| Formula | Symmetry | Theory | Formation energy from the elements [eV per atom] |
|---|---|---|---|
| BaCuSi | P63/mmc | r2SCAN+rVV10 | -0.31 |
| SrThO3 | Pm-3m | r2SCAN+rVV10 | -3.40 |